{"formula": "gas-phase ion-pair formation e⁻ + GeMeBr3 → GeMeBr2⁺ + Br⁻ + e⁻", "xc": "r2SCAN-D4//ωB97X-D3(BJ)", "remark": "not checked against measurements", "thermochemical threshold energy at 0 K [eV]": 7.52}
{"formula": "Ba–Hf pair (neutral atoms, isolated)", "case": "lowest electronic state found, head-on collision, vs. center-of-mass energy", "xc": "scalar-relativistic MP2", "remark": "not checked against measurements", "distance of closest approach (at 1000 eV) [Å]": 0.751}
{"formula": "cyclo[CH2CH2CHCHCH] adsorbed on Si-terminated C54-TiSi2(111)", "xc": "rev-vdW-DF2", "net Bader charge on the adsorbate [e]": -0.61, "work function change on adsorption (one adsorbate per 1.36 nm²) [eV]": -0.42, "highest harmonic wavenumber of the adsorbate [cm-1]": 3103}
{"formula": "orthorhombic Ni2Si (dinickel silicide)", "sg": "Pnma, no. 62", "case": "O(i) migration", "xc": "RPBE on rescaled r2SCAN geometries", "remark": "not checked against measurements", "migration barrier for diffusion within the (001) plane (without zero-point energy) [eV]": 1.07, "migration barrier for diffusion within the (001) plane (with zero-point energy from r2SCAN) [eV]": 1.07}
{"formula": "polar orthorhombic ZrO2 containing Ge on 3.12% of cation sites and uncompensated V_O on 1.56% of O sites", "case": "stress-free, single Zr31GeO63 special quasirandom structure, collective polarization reversal through the Pbcm intermediate with oxygen crossing the cation planes", "xc": "r2SCAN+rVV10", "mean travel of the anions relative to the cations [Å]": 0.722, "effective charge of an anion over its travel [e]": -2.04}
{"formula": "gas-phase dissociative electron attachment e⁻ + SiMe2(nPr) → SiMe2 + nPr⁻", "xc": "r2SCAN-D4//ωB97X-D3(BJ)", "remark": "not checked against measurements", "thermochemical threshold energy at 0 K [eV]": 2.82}
{"formula": "sphalerite-type Al0.67Sc0.33N with Zn and Ti occupying 4.17% and 4.17% of the cation sublattice, respectively", "case": "stress-free, Al28Sc16Ti2Zn2N48 SQS supercell, one configuration", "xc": "LDA", "remark": "not checked against measurements", "energy relative to the wurtzite phase [meV per formula unit]": 108.8}
{"formula": "orthorhombic Pd3Be", "sg": "Cmcm, no. 63", "case": "at the r2SCAN equilibrium geometry, lattice constants ordered a < c < b", "xc": "r2SCAN with spin–orbit coupling", "ballistic conductance per area (across the (111) plane) [×10¹⁵ S/m²]": 0.685}
{"formula": "Ge(SiH3)(OH)2-SiH3 + OH⁻ + N(CH3)4⁺ reaction (aqueous, Ge-Si cleavage, SiGe cluster model)", "case": "1 M pre-complexed etchant, +3 explicit H2O, associative route", "xc": "r2SCAN-D4/SMD//B3LYP-D4", "remark": "this method missed its lab check", "Gibbs energy of the reactant complex relative to the separated reactants (25 °C) [kJ/mol]": -6.4, "Gibbs energy of the first transition state relative to the separated reactants (Ge-O forms and 2 H transfers, 25 °C) [kJ/mol]": 24.6, "Gibbs energy of the first intermediate relative to the separated reactants (adduct, 25 °C) [kJ/mol]": 14.9, "Gibbs energy of the second transition state relative to the separated reactants (Ge-Si breaks, 25 °C) [kJ/mol]": 66.1, "Gibbs energy of the second intermediate relative to the separated reactants (with the bond broken and a new group on the center, 25 °C) [kJ/mol]": 56.4, "Gibbs energy of the third transition state relative to the separated reactants (H transfer, 25 °C) [kJ/mol]": 55.5}
{"formula": "isolated slab with 8 metal-atom layers built from bulk P42/nmc Hf0.5Zr0.5O2 in the (112) orientation", "case": "Miller indices referred to a 3.6 × 3.6 × 5.2 Å cell, alternating Hf and Zr planes, 1 HF adsorbed per 37 Å² cell on each surface", "xc": "one-shot HSE06 on r2SCAN+rVV10 orbitals and geometries", "remark": "this method missed its lab check; it may have no barrier to the lower form; sensitive to the arrangement of H; only metastable; the k-mesh can miss a band edge", "ionisation energy (from the bulk band edge, face with the higher vacuum level) [eV]": 9.44, "ionisation energy (from the bulk band edge, face with the lower vacuum level) [eV]": 9.33}
{"formula": "thermal ALD of Ru on Ru(0001) from Ru(PhEt)(chd), then O3, then H2", "case": "doses: 10 Pa for 2 s then 100 Pa for 10 s then 100 Pa for 10 s, with 5 s purges, PhEt: ethylbenzene, chd: 1,3-cyclohexadiene", "xc": "a mean-field microkinetic model on RPBE//rev-vdW-DF2 (worse than guessing on published processes)", "remark": "this model missed its lab check; the model has no sink for the precursor's carbon, so any that stays limits growth; no growth of Ru; that may be false, as this functional puts deposition too far uphill", "net Ru growth per cycle (200 °C) [atoms/nm²]": 0.00, "net Ru growth per cycle (300 °C) [atoms/nm²]": 0.00}
{"formula": "methyl-functionalized amorphous SiO2 (model of SiOCH) with 2.8 Si-CH3/nm² and 1.4 OH/nm²", "case": "reaction Mo(MeCp)(CO)2(NO) → Mo(MeCp)(CO)(NO)* + CO (Mo(MeCp)(CO)2(NO) = dicarbonyl(methylcyclopentadienyl)(nitrosyl)molybdenum), in-plane cell area 1.45 nm², pressure of the gas 10 Pa", "xc": "transition-state theory on HSE06-D3(BJ)//r2SCAN+rVV10", "remark": "r2SCAN+rVV10 missed its lab check on sticking probabilities; from a constrained structure, not a true saddle; one patch of a glass that a learned potential made; the slab may have a lower form; with estimated vibrations", "log10 of the net rate per site in s⁻¹, ignoring competing reactions (150 °C)": -13.1, "log10 of the net rate per site in s⁻¹, ignoring competing reactions (250 °C)": -11.0, "log10 of the net rate per site in s⁻¹, ignoring competing reactions (350 °C)": -9.6, "log10 of the net rate per site in s⁻¹, ignoring competing reactions (450 °C)": -8.5}
{"formula": "a-HfO2 (6.7 OH/nm²)", "case": "reaction [C4H10O3P]H* + HfI4 → [C4H10O3P]HfI3* + HI at a full inhibitor layer of butylphosphonic acid (bound by BuPO3H2 + OH* → PC4H10O3* + H2O; 3.3 per nm²), 1.19 nm² supercell", "xc": "r2SCAN+rVV10", "remark": "not checked against measurements; one patch of a glass that a learned potential made; the top may be a constrained point on the way into the layer", "transition-state energy (relative to the separated reactants) [eV]": -0.39}
{"formula": "ZB gallium arsenide", "case": "N(As) defect, charge-neutral", "xc": "r2SCAN", "distance from N to Ga (the 4 nearest Ga) [Å]": 2.07, "stretching force constant between N and Ga (the 4 nearest Ga) [eV/Å²]": 3.8}
{"formula": "gas-phase reaction Ru(cyclo[CHCHCHCHN])(EtCp) + Si(OH)(NH2)3 → Ru(OSi(NH2)3)(EtCp) + cyclo[CHCHCHCHNH]", "case": "second reactant: a molecular model of a silanol on nitride; surface modeled: silicon nitride", "xc": "PBE0-D3(BJ)//ωB97X-D3(BJ)", "remark": "not checked against measurements; the saddle lies below the separated products; another of the model's groups binds in the highest saddle, which may lie too low; part of the path wasn't followed, so the barrier may be higher", "activation enthalpy at 298 K (from separated reactants, singlet path) [kJ/mol]": 66.5}
{"formula": "beta-silicon nitride", "sg": "P63/m, no. 176", "case": "Rh(i) defect, charge state -1", "xc": "r2SCAN", "remark": "such values missed their lab check", "initial-state N 1s binding-energy shift from the perfect crystal (one atom 4.2 Å from the defect's centre) [eV]": -0.58}
{"formula": "Cl dopant at the O site of amorphous In-Zn-O with cation ratio In:Zn = 5:1", "case": "at an O site originally bonded to Zn at 2.04 Å, In at 2.27 Å, In at 2.32 Å, In at 2.43 Å, In at 2.53 Å", "xc": "HISS", "remark": "a learned potential made the glass; not checked against measurements; one site in one model", "transition level below conduction band (+1/-1) [eV]": -0.83}
{"formula": "bare wurtzite ZnO(10-10)", "case": "ordered monolayer of the phosphonic acid C7H9O3P (R-PO(OH)2 → RPO3H* + H*, R = benzyl, H* on a surface anion), grafting density 2.39 molecules/nm², 2 per simulation cell", "xc": "rev-vdW-DF2", "remark": "this kind of calculation missed its lab check; protons moved, so the layer isn't quite the equation's product", "monolayer thickness (from the uncoated surface's top atom to the molecules', not counting H) [Å]": 5.2}
{"formula": "the reaction cyclo[CH2CH2CH2CH2CHCH]* → cyclo[CH2CH2CH2CHCHCH]* + H* on Si-terminated tetragonal WSi2(112)", "xc": "harmonic transition-state theory on r2SCAN+rVV10//rev-vdW-DF2", "remark": "the same calculation in rev-vdW-DF2 missed its lab check on barriers", "log10 of the forward rate constant in s⁻¹ (200 °C)": 6.7, "log10 of the forward rate constant in s⁻¹ (300 °C)": 7.9, "log10 of the forward rate constant in s⁻¹ (400 °C)": 8.8, "log10 of the backward rate constant in s⁻¹ (300 °C, per site at unit coverages)": 5.1, "log10 of the reaction probability per collision from the gas (300 °C)": 0.0}
{"formula": "clean TiC (100) facet", "case": "reaction HfCl4 → HfCl3* + Cl* at a full inhibitor layer of butanethiol (bound by BuSH → C4H9S* + H*; 2.5 per nm²), less one molecule per cell,, in-plane cell area 1.21 nm², pressure of the gas 10 Pa", "xc": "transition-state theory on rev-vdW-DF2//r2SCAN+rVV10", "remark": "not checked against measurements; the product can fall back, so it assumes a further step that takes 1 s; with estimated vibrations", "log10 of the net rate per site in s⁻¹, ignoring competing reactions (150 °C)": -12.8, "log10 of the net rate per site in s⁻¹, ignoring competing reactions (250 °C)": -10.2, "log10 of the net rate per site in s⁻¹, ignoring competing reactions (350 °C)": -8.4}
{"formula": "an extra Mo atom in amorphous W64B20N16", "case": "relaxed from the largest voids, mean over sites", "xc": "r2SCAN", "remark": "a learned potential made the glass", "Bader charge of Mo (at rest) [e]": 0.66, "Bader volume of Mo (at rest) [Å³]": 13.2, "magnetic moment of Mo (at rest) [μB]": 0.0, "distance from Mo to its nearest atom (at rest) [Å]": 2.07}
{"formula": "tetragonal PbTiO3(001) thin film (space group P4mm) with platinum (001) top and bottom electrodes shorted together", "case": "17 cation planes thick, ending in TiO2, fcc Pt strained to fit the film, abrupt single-domain model, with Sn in place of all the outermost cations at its top interface, polarized toward the top interface", "xc": "r2SCAN+rVV10", "remark": "the same calculation in HSE06 missed its lab check; carriers spilled into the film in r2SCAN+rVV10, so barriers and fields reflect a pinned band edge, not the interface", "electron barrier (interface that the polarization points away from) [eV]": 1.25, "electron barrier (interface that the polarization points toward) [eV]": 2.50, "hole barrier (interface that the polarization points away from) [eV]": 0.84, "hole barrier (interface that the polarization points toward) [eV]": -0.41}
{"formula": "gas-phase reaction HfCl3(OSiH3) → HfCl3 + OSiH3", "xc": "a collision-limit estimate on r2SCAN-D4//PBE0-D3(BJ)", "remark": "not checked against measurements", "log10 of an upper bound on the high-pressure rate constant in s⁻¹ (200 °C)": -43.4, "log10 of an upper bound on the high-pressure rate constant in s⁻¹ (300 °C)": -32.6, "log10 of an upper bound on the high-pressure rate constant in s⁻¹ (400 °C)": -25.0}
{"formula": "gas-phase reaction WO2Cl2 + NH3 → WO2Cl(NH2) + HCl", "xc": "ωB97M-V//PBE0-D3(BJ)", "remark": "not checked against measurements; the barrier from the reactants' complex may be much higher", "activation enthalpy at 298 K (one step, from separated reactants) [kJ/mol]": 61.3, "Gibbs energy of activation at 298 K and 1 bar (one step, from separated reactants) [kJ/mol]": 103, "Gibbs energy of activation at 500 K and 1 bar (one step, from separated reactants) [kJ/mol]": 133, "Gibbs energy of activation at 700 K and 1 bar (one step, from separated reactants) [kJ/mol]": 162}
{"formula": "H adatom on clean Al(111)", "case": "0.91 adsorbates per nm²", "xc": "vdW-DF2", "remark": "the same calculation in r2SCAN+rVV10 missed its lab check", "adsorption energy (negative if bound) [eV]": -2.12, "adsorption energy (against half a free H2 molecule) [eV]": 0.32}
{"formula": "Ni2VGa", "sg": "Fm-3m", "case": "r2SCAN structure", "xc": "PBEsol + Boltzmann transport with a constant mean free path", "remark": "not checked against measurements; the lattice has imaginary phonons at 295 K in one or more functionals", "transverse orbital magnetoresistance Δρ/ρ (averaged over three axes, with field times mean free path at 100 T nm) [%]": 0.64, "transverse orbital magnetoresistance Δρ/ρ (averaged over three axes, with field times mean free path at 1000 T nm) [%]": 36, "longitudinal orbital magnetoresistance Δρ/ρ (averaged over three axes, with field times mean free path at 100 T nm) [%]": 0.23, "longitudinal orbital magnetoresistance Δρ/ρ (averaged over three axes, with field times mean free path at 1000 T nm) [%]": 4.9}
{"formula": "interstitial F in amorphous In-Ga-Zn oxide (In:Ga:Zn = 2:3:1)", "case": "at a site where it rests at charge -1 as a fluoride ion, with F bonded to Zn at 2.14 Å, In at 2.20 Å, In at 2.29 Å, Fermi level at the conduction band minimum, against ½F2", "xc": "HISS", "remark": "a learned potential made the glass; not checked against measurements; one site in one model", "formation energy (charge -1) [eV]": -4.21}
{"formula": "a-InGaZnO (In:Ga:Zn = 1:3:2)", "case": "In atom (with a share of the trapped electrons; neighbours O at 2.10, 2.10, 2.16, 2.43 and 2.59 Å; nearest metal Ga at 2.60 Å; 2.71 Å from the defect) at interstitial H (charge -1; as a hydroxyl; nearest metals Zn at 2.4 Å, In at 2.7 Å, Ga at 2.7 Å, Zn at 2.7 Å and In at 2.8 Å)", "xc": "HSE06 ΔSCF on r2SCAN geometries", "remark": "not checked against measurements; a learned potential made the glass; metals trap two of the electrons, and in HSE06 such forms are almost never as stable as charge +1; includes a lasting rearrangement of the glass; without the cell's charged background, about 0.2 eV higher per unit of positive charge", "core-level In 3d binding-energy shift (relative to its element's mean in the defect-free film) [eV]": -0.91}
{"formula": "Br/Au(100) with 11.9 Br atoms nm⁻² adsorbed on the originally clean surface", "case": "removal of one surface atom as AuBr2(g), 1.34 nm² surface cell", "xc": "rev-vdW-DF2//r2SCAN+rVV10", "remark": "not checked against measurements; a rebuilt layer, which a real surface needn't reach; an upper bound", "removal energy (at the easiest site found, with any ligands taken from the surface) [eV]": 1.96}
{"formula": "gas-phase reaction NH3 + Si(OCH3)(OSiH3)3 → CH3OH + Si(NH2)(OSiH3)3", "case": "second reactant: a molecular model of a methoxy group; surface modeled: silica", "xc": "transition-state theory with Eckart tunneling on PW6B95-D3(BJ)//ωB97X-D3(BJ)", "remark": "not checked against measurements", "log10 of the rate constant in cm³ molecule⁻¹ s⁻¹ (100 °C, high-pressure limit)": -33.1, "log10 of the rate constant in cm³ molecule⁻¹ s⁻¹ (200 °C, high-pressure limit)": -29.3, "log10 of the rate constant in cm³ molecule⁻¹ s⁻¹ (300 °C, high-pressure limit)": -26.8, "log10 of the rate constant in cm³ molecule⁻¹ s⁻¹ (400 °C, high-pressure limit)": -24.9}
{"formula": "In-Zn-O in the amorphous phase (In:Zn at. ratio 1:3)", "case": "O atom (bonded to 1 In and 3 Zn; 3.63 Å from the defect) at an O vacancy (charge +2; the missing O was bonded to 1 In and 4 Zn; nearest metals Zn at 2.0 Å, Zn at 2.0 Å, In at 2.3 Å, Zn at 2.8 Å and Zn at 2.9 Å)", "xc": "LAK on r2SCAN geometries", "remark": "such values missed their lab check; a learned potential made the glass", "quadrupole coupling C_Q of ¹⁷O [MHz]": 2.77}
{"formula": "the reaction CH3CH2OH* + Cl* → CH3CH2O* + HCl* on Ir(111)", "xc": "rev-vdW-DF2", "remark": "this method missed its lab check", "activation barrier from the separately adsorbed reactants [eV]": 1.34}